* Ge at the Σ5 (001) twist grain boundary in fcc Ir, 1 solute atom per 0.74 nm²: RPBE (remark: the same calculation in r2SCAN missed its lab check) E_seg,min (from a bulk Ir substitutional site, negative if bound) -0.79 eV